Simulation summary

Crystal & Symmetry & Case & Method & Remark & Isotropic hyperfine parameter a(⁶⁹Ga) [MHz] & Ga-69 dipolar hyperfine constant A_dip (A∥ = A_iso + 2A_dip) [MHz] \\
\hline
wurtzite GaN & P6_3mc, hexagonal & Mg–Zn complex (Mg_Ga–Zn_Ga), charge -1, spin 1/2, about C1 symmetry, nucleus: Ga with 4 N at 1.93 to 1.95 Å, 3.64 Å from the atom with the most spin & DD-PBE0 on HSE06 geometries & the isotropic part lacks core polarization & -22.9 & 0.41 \\